{"formula": "Cd2SnMgO4", "sg": "P4mm", "case": "at 2.5 GPa", "xc": "GGA-PBE", "V/N [Å³ per atom]": 14.4}
{"formula": "ordered MoS1.5Se0.5", "sg": "R3m", "case": "-3% biaxial strain in the (0001) plane", "xc": "PBE+D3(BJ)", "(0001) out-of-plane strain [%]": 1.679}